DFT results

* orthorhombic Hf0.5Zr0.5O2 between TiN(111) electrodes with 5.6 more O per nm², O atom (bonded to 3 Ti at 1.99 to 2.36 Å and 1 Hf at 2.10 Å; 2.2 Å from the defect's centre; 1.2 Å outside the electrode's outer plane that the polarization points towards) at interstitial F (2.4 Å into the orthorhombic Hf0.5Zr0.5O2 from the electrode's outer plane that the polarization points towards) in a stack: LAK ΔSCF on r²SCAN geometries (remark: atoms' shifts narrowly missed their lab check; one small model of the interface; the oxide has a head-to-head domain wall; the oxide's binding energies are probably too high) core-level O 1s binding energy (from the Fermi level, calibrated to one measured line) 531.22 eV
* hydroxylated bixbyite In2O3(111), with 3.4 bridging OH per nm², surface O atom (bonded to H and In, and to Ga of the adsorbate; 0.8 Å above the adsorbate-free surface's top heavy atom) beside the adsorbed product of the step O-GaMe2* + H2O → O-GaMe(OH)* + CH4 (earlier: GaMe3 binds at O-H and loses Me as CH4), coverage 0.56 per nm²: r²SCAN ΔSCF on r²SCAN+rVV10 geometries (remark: its lab check passed, but had no case like this; the product may have lower forms) core-level O 1s binding energy (from the vacuum level of the adsorbate-free surface, calibrated to one measured line) 536.05 eV, core-level O 1s binding-energy shift (relative to the substrate's own line) 2.18 eV, initial-state part of the O 1s shift (relative to the substrate's own line) 0.77 eV, final-state (screening) part of the O 1s shift (relative to the substrate's own line) 1.41 eV
* beta-Si3N4 (0001) (clean surface), O atom (bonded to C, and to Si of the surface; O-C 1.33 Å, O-surface Si 1.71 Å; one of 2 alike) of intact adsorbed dicobalt hexacarbonyl tert-butylacetylene, surface concentration Γ = 0.67 nm⁻²: r²SCAN ΔSCF on r²SCAN+rVV10 geometries (remark: its lab check passed, but had no case like this; the surface is metastable, as it has a lower form; partly dissociated, with a bond stretched by over 18%; at best metastable, as a reacted form is lower; a bond of the surface opens; less sure, as electrons probably drifted into a level that the hole pulls down) core-level O 1s binding energy (from the vacuum level of the adsorbate-free surface, calibrated to one measured line) 537.59 eV
* amorphous ZrO2 MIM capacitor with Pt(111) electrodes, O atom (bonded to 3 Zr at 2.15 to 2.46 Å and 1 Pt at 2.16 Å; 2.2 Å into the amorphous ZrO2 from the electrode's outer plane) in a stack: PBEsol ΔSCF on r²SCAN geometries (remark: atoms' shifts narrowly missed their lab check; one small model of the interface; the oxide's binding energies are probably too high) core-level O 1s binding energy (from the Fermi level, calibrated to one measured line) 529.75 eV
* amorphous Al2O3 with a surface OH density of 7.2 nm⁻², surface O atom (bonded to H and 2 Al, and to Hf of the adsorbate; donating an H bond to O; 1.4 Å below the adsorbate-free surface's top heavy atom) beside intact adsorbed Hf(OEt)4, surface concentration Γ = 0.45 nm⁻²: r²SCAN ΔSCF on r²SCAN+rVV10 geometries (remark: its lab check passed, but had no case like this; one small patch, and a learned potential made the glass; the surface is metastable, as it has a lower form; a bond of the surface opens) core-level O 1s binding energy (from the vacuum level of the adsorbate-free surface, calibrated to one measured line) 537.06 eV, core-level O 1s binding-energy shift (relative to the substrate's own line) 1.03 eV, initial-state part of the O 1s shift (relative to the substrate's own line) 0.65 eV, final-state (screening) part of the O 1s shift (relative to the substrate's own line) 0.38 eV
* hydroxylated α-cristobalite SiO2(101) (single silanols, 4.9 OH/nm²), O atom (in C2CoNO3; bonded to C; one of 2 alike) of the adsorbed product of the step Co(CO)3(NO) → Co(CO)2(NO)* + CO, surface concentration Γ = 0.61 nm⁻²: PBEsol ΔSCF on r²SCAN+rVV10 geometries (remark: its lab check passed, but had no case like this; the product may have lower forms) core-level O 1s binding energy (from the vacuum level of the adsorbate-free surface, calibrated to one measured line) 539.05 eV, core-level O 1s binding-energy shift (relative to the substrate's own line) 1.11 eV
* hydroxylated anatase TiO2(001), with 4.7 terminal OH per nm², surface O atom (bonded to Ti, and to Ga of the adsorbate; accepting an H bond from O; 0.1 Å below the adsorbate-free surface's top heavy atom) beside the adsorbed product of the step O-H* + GaMe3 → O-GaMe2* + CH4, coverage 0.78 per nm²: PBEsol ΔSCF on r²SCAN+rVV10 geometries (remark: its lab check passed, but had no case like this; the real surface's full reconstruction is left out; the product may have lower forms) core-level O 1s binding energy (from the vacuum level of the adsorbate-free surface, calibrated to one measured line) 535.61 eV, core-level O 1s binding-energy shift (relative to the substrate's own line) -0.08 eV
* hydroxylated monoclinic HfO2(-111), with 2.3 terminal OH and 2.3 bridging OH per nm², O atom (bonded to C, and to Hf of the surface; O-C 1.27 Å, O-surface Hf 2.26 Å) of intact adsorbed Co(CO)3(NO), coverage 0.76 per nm²: HSE06 ΔSCF on r²SCAN+rVV10 geometries (remark: its lab check passed, but had no case like this; a bond of the surface opens) core-level O 1s binding energy (from the vacuum level of the adsorbate-free surface, calibrated to one measured line) 536.62 eV, core-level O 1s binding-energy shift (relative to the substrate's own line) 1.43 eV